DFT results

Sr24Si7O36(SeO4) in P2 by r2SCAN meta-GGA => magnetic moment 0.00 μB/atom
Ir6BeGa4Si in P4mm by r2SCAN meta-GGA => magnetic moment 0.00 μB/atom
La4Y26HgN30 in P4/mmm by r2SCAN meta-GGA => magnetic moment 0.00 μB/atom
La24V7O45(BO3) in Pm by HSE06 hybrid DFT (remark: the magnetic order is undecided) => magnetic moment 0.17 μB/atom
corundum-type Rh2O3 by r²SCAN+rVV10 => magnetic moment 0.00 μB/atom
Lu6Y5AgO18 in P-1 by r2SCAN meta-GGA => magnetic moment 0.00 μB/atom
FrRu2P2 in I4/mmm by r2SCAN meta-GGA => magnetic moment 0.00 μB/atom
Rh5Si4 in P21/m by r2SCAN meta-GGA => magnetic moment 0.00 μB/atom
Ni21InB20 in Pm-3m by r2SCAN meta-GGA => magnetic moment 0.00 μB/atom
Al3PS3 in Pmn21 by r²SCAN+rVV10 => magnetic moment 0.00 μB/atom
Sr16Co7PdMo8O48 in P-1 by HSE06 hybrid DFT (remark: the magnetic order is undecided) => magnetic moment 0.04 μB/atom
CsIn9As8Te2 in I-4m2 by r2SCAN meta-GGA => magnetic moment 0.00 μB/atom